Compound & Space group & Theory & Remark & Formation enthalpy [eV atom⁻¹] \\
\hline
La2PtCuGe4 & Amm2, no. 38 & r2SCAN+SOC & doubtful: it includes the strain energy of another functional's geometry & -0.84 \\
Pt4Ag & R-3m, no. 166 & HSE & doubtful: it includes the strain energy of another functional's geometry & -0.02 \\
Ta2Mo & C2/m, no. 12 & PET-OMAD-S (machine-learned potential) & - & -0.14 \\
LiCo6Ge6 & P6/mmm, no. 191 & HSE & doubtful: it includes the strain energy of another functional's geometry & -0.01 \\
Ti6Ga2C & Fm-3m, no. 225 & r²SCAN & doubtful: it includes the strain energy of another functional's geometry & -0.52 \\
ordered Hf0.5Zr2.5In2 & P4/mmm, no. 123 & HSE & doubtful: it includes the strain energy of another functional's geometry & -0.34 \\
Y4Hf2ZrO12 & P1, no. 1 & r²SCAN & - & -3.95 \\
LaBi2Sb2 & Cmcm, no. 63 & r²SCAN & doubtful: it includes the strain energy of another functional's geometry & -0.48 \\
Au4Si & I-42m, no. 121 & HSE & doubtful: it includes the strain energy of another functional's geometry & -0.02 \\
ordered Sr2SnSb1.5P0.5 & Cm, no. 8 & LDA & doubtful: it includes the strain energy of another functional's geometry & -0.82 \\
BaIn2Te4 & P4/nbm, no. 125 & MACE-MPA-0 (machine-learned potential) & - & -0.81 \\
Pd5Au7 & C2/m, no. 12 & PET-OMat-S (machine-learned potential) & - & -0.09 \\